Computed values

| formula | symmetry | theory | remark | result | observed |
|---|---|---|---|---|---|
| P-3m1 Sb2Te(0001) on R-3 NaBiO3(0001) | - | r²SCAN+rVV10 with HSE06 band edges | this method failed a lab check: a barrier's change between two metals on one substrate | n-SBH -0.199 eV; p-SBH 2.83 eV | - |
| RbH(110) on a Cu2SiS3(010) substrate | - | r²SCAN+rVV10 | - | work of separation 0.875 J m⁻²; shortest interfacial contact distance 1.50 Å; interface dipole -1.74 eV | - |
| Ni3N(11-21)/BaBr2(001) Schottky contact | - | r²SCAN+rVV10 with HSE06 band edges | this method failed a lab check: a barrier's change between two metals on one substrate | n-SBH 1.74 eV; p-SBH 3.45 eV | - |
| SrHfO3 | Pnma | r2SCAN meta-GGA | - | elastic shear modulus 97 GPa; Young's modulus (Y) 243 GPa | shear modulus 87.9 GPa (orthorhombic perovskite, ceramic, 298 K, 91% dense, ultrasonic pulse-echo), Young's modulus 220 GPa (perovskite, polycrystal, 91% dense) |
| Pt(001)/Hf-terminated SrHfO3(101) (orthorhombic perovskite type) interface | - | r²SCAN+rVV10 | - | interfacial distance 2.16 Å | - |
| LaS(100) on a NbC(100) substrate | - | r²SCAN+rVV10 | - | work of separation 1.25 J m⁻²; shortest interfacial contact distance 2.64 Å; contact potential difference Φ(LaS) − Φ(NbC) -1.76 eV | - |
| tetragonal W4Cr | I4/mmm, tetragonal | r2SCAN meta-GGA | - | elastic shear modulus 144 GPa; Young's modulus (Y) 375 GPa | - |
| In0.5625Ga0.4375As/Al0.5625Ga0.4375As0.125Sb0.875 on InP(001) | - | HSE06 with spin–orbit coupling | - | CBO (Al0.5625Ga0.4375As0.125Sb0.875 relative to In0.5625Ga0.4375As) 0.945 eV; VBO (In0.5625Ga0.4375As relative to Al0.5625Ga0.4375As0.125Sb0.875) -0.514 eV; calculated band gap Eg of In0.5625Ga0.4375As 0.601 eV; calculated band gap Eg of Al0.5625Ga0.4375As0.125Sb0.875 1.03 eV | - |
| Ir(111) on YTaO4(010) (M′-fergusonite structure) | - | r²SCAN+rVV10 with HSE06 band edges | - | n-SBH 1.61 eV | - |
| CsCl(110)/BaZnO2(10-10) interface, lattice match 4 | - | r²SCAN+rVV10 with HSE06 band edges | - | VBO (CsCl relative to BaZnO2) -1.53 eV; CBO (CsCl relative to BaZnO2) 1.08 eV | - |
| P63/mmc Sr(10-11) on Fm-3m ZrN(100) | - | r²SCAN+rVV10 | - | work of separation 0.862 J m⁻²; shortest interfacial contact distance 2.69 Å; contact potential difference Φ(Sr) − Φ(ZrN) 0.394 eV | - |
| TaS2(0001) on a TiAl(110) substrate, lattice match 2 | - | r²SCAN+rVV10 | - | work of separation 2.06 J m⁻²; shortest interfacial contact distance 2.40 Å; contact potential difference Φ(TaS2) − Φ(TiAl) 1.91 eV | - |